r²SCAN+D3(BJ)-ATM run on Ca₂ThTeS₃ (Amm2) finished: calculated E_g = 1.84 eV
MS-PBEl run on Lu2InSe (R-3m), on the lattice of Sc2InSe finished: calculated E_g = 0.00 eV
SOGGA run on monoclinic Y₂O₃ (C2/m), +1.12% shear strain between [100] and [010] finished: calculated E_g = 3.96 eV [observed: unstrained Y2O3 (Ia-3): band gap 5.6 eV (approximate value)]
HSE06 run on NbTaW₂Si₂ (Fmm2), on the lattice of HfTaW2Si2 finished: calculated E_g = 0.00 eV
PBEsol+DMFT run on VTl2F4 (I4/mmm), +2.4% biaxial strain in the (001) plane finished: calculated E_g = 2.84 eV
LDA run on Cd₃Ir₂Ag (P4/mmm) finished: calculated E_g = 0.00 eV
PBEsol run on IrB (P6₃/mmc) finished: calculated E_g = 0.00 eV
r²SCAN+rVV10 run on Cd₂Pb₃S₂Te₃ (R3m), on the lattice of Cd2Hg3S2Te3 (remark: doubtful: so small a gap may close between the k-points) finished: calculated E_g = 0.03 eV
BLYP run on ε-Ti₂N (P4₂/mnm), +0.75% uniaxial strain along [110] finished: calculated E_g = 0.00 eV
HSE06 run on Hf₃ZrN₂ (Amm2), on the lattice of ZrTi3N2 finished: calculated E_g = 0.00 eV
DD-r²SCANH run on Ga2AlPAs2 (I-4m2), +1.6% biaxial strain in the (001) plane, other dimensions held finished: calculated E_g = 1.91 eV
HISS run on Cu₂ZnPbSe₄ (I4̄) (remark: doubtful) finished: calculated E_g = 0.55 eV